Within diffusion Monte Carlo on cohesion (with LDA's fixed nodes, against r2SCAN+rVV10), Ba3P14 (P21/c) is found to have a cohesive energy correction ΔE_coh from diffusion quantum Monte Carlo of -0.29 eV/atom.